Calculations on scission of surface-bound IrH(PF3)4 into surface-bound IrH(PF3)3 and PF3 on Ir(111) predosed with P to 5.0 atoms/nm² (slab cell with a surface area of 1.61 nm²) with rev-vdW-DF2 yield a stretched Ir-P bond length in the TS geometry (bond breaking) of 2.54 angstrom, a transition-state imaginary-mode wavenumber with immobile slab atoms, sign dropped of 83 cm⁻¹, a net Bader charge of the adsorbate at the transition state of 0.26 e and a ΔZPE‡ (forward) of -0.03 eV.